* Ga₃ZnAg₄Ca₂ (space group P4̄m2, no. 115), neutral Va_Ag center (site 3 of 3), 30 atoms per supercell: LDA density of states within about 0.4 eV of the Fermi level 0.472 states/eV per atom